GGA-PBEsol predicts that Ga2AlAs3 (space group P3m1) (+2.4% biaxial strain in the (0001) plane) (remark: doubtful) has a mh* (harmonic average over directions) of 0.479 mₑ.
rSCAN gives a two-dimensional crystal of In1 Se1 (remark: doubtful) a mh* (harmonic average over directions) of 3.397 mₑ.